gaseous VO(NH2), name: amidooxovanadium by binary-encounter-Bethe (BEB) theory on G0W0 levels//ωB97X-D3(BJ) (remark: not checked against measurements) → electron collisional ionisation rate coefficient in a Maxwellian plasma with kT_e = 2 eV 4e-16 m³/s, electron collisional ionisation rate coefficient in a Maxwellian plasma with kT_e = 3 eV 2.7e-15 m³/s, electron collisional ionisation rate coefficient in a Maxwellian plasma with kT_e = 5 eV 1.5e-14 m³/s, electron collisional ionisation rate coefficient in a Maxwellian plasma with kT_e = 10 eV 6.7e-14 m³/s
gaseous Sb(SiMe3)2, name: bis(trimethylsilyl)antimony by binary-encounter-Bethe (BEB) theory on G0W0 levels//ωB97X-D3(BJ) (remark: not checked against measurements) → electron collisional ionisation rate coefficient in a Maxwellian plasma with kT_e = 2 eV 1.7e-15 m³/s, electron collisional ionisation rate coefficient in a Maxwellian plasma with kT_e = 3 eV 1.1e-14 m³/s, electron collisional ionisation rate coefficient in a Maxwellian plasma with kT_e = 5 eV 5.8e-14 m³/s, electron collisional ionisation rate coefficient in a Maxwellian plasma with kT_e = 10 eV 2.6e-13 m³/s
gaseous ZnEt(vinyl), name: ethyl(vinyl)zinc by binary-encounter-Bethe (BEB) theory on G0W0 levels//ωB97X-D3(BJ) (remark: not checked against measurements) → electron collisional ionisation rate coefficient in a Maxwellian plasma with kT_e = 2 eV 4.3e-16 m³/s, electron collisional ionisation rate coefficient in a Maxwellian plasma with kT_e = 3 eV 3.3e-15 m³/s, electron collisional ionisation rate coefficient in a Maxwellian plasma with kT_e = 5 eV 2e-14 m³/s, electron collisional ionisation rate coefficient in a Maxwellian plasma with kT_e = 10 eV 1e-13 m³/s
gaseous Mo(CO)3(PMe3), name: tricarbonyl(trimethylphosphine)molybdenum by binary-encounter-Bethe (BEB) theory on G0W0 levels//ωB97X-D3(BJ) (remark: not checked against measurements) → electron collisional ionisation rate coefficient in a Maxwellian plasma with kT_e = 2 eV 1.9e-15 m³/s, electron collisional ionisation rate coefficient in a Maxwellian plasma with kT_e = 3 eV 1e-14 m³/s, electron collisional ionisation rate coefficient in a Maxwellian plasma with kT_e = 5 eV 5e-14 m³/s, electron collisional ionisation rate coefficient in a Maxwellian plasma with kT_e = 10 eV 2.2e-13 m³/s
gaseous Ir(SiH3)(CO), name: carbonyl(silyl)iridium by binary-encounter-Bethe (BEB) theory on G0W0 levels//ωB97X-D3(BJ) (remark: not checked against measurements) → electron collisional ionisation rate coefficient in a Maxwellian plasma with kT_e = 2 eV 8.9e-16 m³/s, electron collisional ionisation rate coefficient in a Maxwellian plasma with kT_e = 3 eV 5.6e-15 m³/s, electron collisional ionisation rate coefficient in a Maxwellian plasma with kT_e = 5 eV 2.9e-14 m³/s, electron collisional ionisation rate coefficient in a Maxwellian plasma with kT_e = 10 eV 1.3e-13 m³/s
gaseous W(O)H, name: hydridooxotungsten by binary-encounter-Bethe (BEB) theory on G0W0 levels//ωB97X-D3(BJ) (remark: not checked against measurements) → electron collisional ionisation rate coefficient in a Maxwellian plasma with kT_e = 2 eV 4.1e-16 m³/s, electron collisional ionisation rate coefficient in a Maxwellian plasma with kT_e = 3 eV 2.7e-15 m³/s, electron collisional ionisation rate coefficient in a Maxwellian plasma with kT_e = 5 eV 1.4e-14 m³/s, electron collisional ionisation rate coefficient in a Maxwellian plasma with kT_e = 10 eV 6.4e-14 m³/s
gaseous Zr(OMe)4(PH3), name: tetramethoxo(phosphine)zirconium by binary-encounter-Bethe (BEB) theory on Hartree-Fock orbitals with an ωB97M-V threshold (remark: not checked against measurements) → electron collisional ionisation rate coefficient in a Maxwellian plasma with kT_e = 2 eV 4.4e-16 m³/s, electron collisional ionisation rate coefficient in a Maxwellian plasma with kT_e = 3 eV 3.9e-15 m³/s, electron collisional ionisation rate coefficient in a Maxwellian plasma with kT_e = 5 eV 2.8e-14 m³/s, electron collisional ionisation rate coefficient in a Maxwellian plasma with kT_e = 10 eV 1.6e-13 m³/s
gaseous MnCl(CO)3, name: tricarbonylchloromanganese by binary-encounter-Bethe (BEB) theory on G0W0 levels//ωB97X-D3(BJ) (remark: not checked against measurements) → electron collisional ionisation rate coefficient in a Maxwellian plasma with kT_e = 2 eV 3.2e-16 m³/s, electron collisional ionisation rate coefficient in a Maxwellian plasma with kT_e = 3 eV 2.5e-15 m³/s, electron collisional ionisation rate coefficient in a Maxwellian plasma with kT_e = 5 eV 1.7e-14 m³/s, electron collisional ionisation rate coefficient in a Maxwellian plasma with kT_e = 10 eV 9.2e-14 m³/s
gaseous Cu(OMe), name: methoxocopper by binary-encounter-Bethe (BEB) theory on G0W0 levels//ωB97X-D3(BJ) (remark: not checked against measurements) → electron collisional ionisation rate coefficient in a Maxwellian plasma with kT_e = 2 eV 3.5e-16 m³/s, electron collisional ionisation rate coefficient in a Maxwellian plasma with kT_e = 3 eV 2.4e-15 m³/s, electron collisional ionisation rate coefficient in a Maxwellian plasma with kT_e = 5 eV 1.3e-14 m³/s, electron collisional ionisation rate coefficient in a Maxwellian plasma with kT_e = 10 eV 6.3e-14 m³/s
gaseous Ta(NtBu)(NEt2), name: (tert-butylimido)(diethylamido)tantalum by binary-encounter-Bethe (BEB) theory on Hartree-Fock orbitals with an ωB97M-V threshold (remark: not checked against measurements) → electron collisional ionisation rate coefficient in a Maxwellian plasma with kT_e = 2 eV 2.8e-15 m³/s, electron collisional ionisation rate coefficient in a Maxwellian plasma with kT_e = 3 eV 1.3e-14 m³/s, electron collisional ionisation rate coefficient in a Maxwellian plasma with kT_e = 5 eV 5.6e-14 m³/s
gaseous Mo(CO)4(PMe3), name: tetracarbonyl(trimethylphosphine)molybdenum by binary-encounter-Bethe (BEB) theory on G0W0 levels//ωB97X-D3(BJ) (remark: not checked against measurements) → electron collisional ionisation rate coefficient in a Maxwellian plasma with kT_e = 2 eV 1.8e-15 m³/s, electron collisional ionisation rate coefficient in a Maxwellian plasma with kT_e = 3 eV 9.8e-15 m³/s, electron collisional ionisation rate coefficient in a Maxwellian plasma with kT_e = 5 eV 5e-14 m³/s, electron collisional ionisation rate coefficient in a Maxwellian plasma with kT_e = 10 eV 2.3e-13 m³/s
gaseous VH(NHMe)3, name: hydridotris(methylamido)vanadium by binary-encounter-Bethe (BEB) theory on G0W0 levels//ωB97X-D3(BJ) (remark: not checked against measurements) → electron collisional ionisation rate coefficient in a Maxwellian plasma with kT_e = 2 eV 9.1e-16 m³/s, electron collisional ionisation rate coefficient in a Maxwellian plasma with kT_e = 3 eV 6.1e-15 m³/s, electron collisional ionisation rate coefficient in a Maxwellian plasma with kT_e = 5 eV 3.4e-14 m³/s, electron collisional ionisation rate coefficient in a Maxwellian plasma with kT_e = 10 eV 1.6e-13 m³/s
gaseous PtI3, name: platinum triiodide by binary-encounter-Bethe (BEB) theory on G0W0 levels//ωB97X-D3(BJ) (remark: not checked against measurements) → electron collisional ionisation rate coefficient in a Maxwellian plasma with kT_e = 2 eV 1.4e-15 m³/s, electron collisional ionisation rate coefficient in a Maxwellian plasma with kT_e = 3 eV 9.2e-15 m³/s, electron collisional ionisation rate coefficient in a Maxwellian plasma with kT_e = 5 eV 4.9e-14 m³/s, electron collisional ionisation rate coefficient in a Maxwellian plasma with kT_e = 10 eV 2.1e-13 m³/s
gaseous SiEt2, name: diethylsilicon by binary-encounter-Bethe (BEB) theory on G0W0 levels//ωB97X-D3(BJ) (remark: not checked against measurements) → electron collisional ionisation rate coefficient in a Maxwellian plasma with kT_e = 2 eV 7.5e-16 m³/s, electron collisional ionisation rate coefficient in a Maxwellian plasma with kT_e = 3 eV 4.8e-15 m³/s, electron collisional ionisation rate coefficient in a Maxwellian plasma with kT_e = 5 eV 2.7e-14 m³/s, electron collisional ionisation rate coefficient in a Maxwellian plasma with kT_e = 10 eV 1.3e-13 m³/s
gaseous Ir(EtCp)(CO), name: carbonyl(ethylcyclopentadienyl)iridium by binary-encounter-Bethe (BEB) theory on G0W0 levels//ωB97X-D3(BJ) (remark: not checked against measurements; a ground state's spin is unsure) → electron collisional ionisation rate coefficient in a Maxwellian plasma with kT_e = 2 eV 1.7e-15 m³/s, electron collisional ionisation rate coefficient in a Maxwellian plasma with kT_e = 3 eV 9.4e-15 m³/s, electron collisional ionisation rate coefficient in a Maxwellian plasma with kT_e = 5 eV 4.8e-14 m³/s, electron collisional ionisation rate coefficient in a Maxwellian plasma with kT_e = 10 eV 2.1e-13 m³/s
gaseous AuCl(N2), name: chloro(dinitrogen)gold by binary-encounter-Bethe (BEB) theory on G0W0 levels//ωB97X-D3(BJ) (remark: not checked against measurements) → electron collisional ionisation rate coefficient in a Maxwellian plasma with kT_e = 2 eV 3.4e-16 m³/s, electron collisional ionisation rate coefficient in a Maxwellian plasma with kT_e = 3 eV 2.8e-15 m³/s, electron collisional ionisation rate coefficient in a Maxwellian plasma with kT_e = 5 eV 1.8e-14 m³/s, electron collisional ionisation rate coefficient in a Maxwellian plasma with kT_e = 10 eV 9e-14 m³/s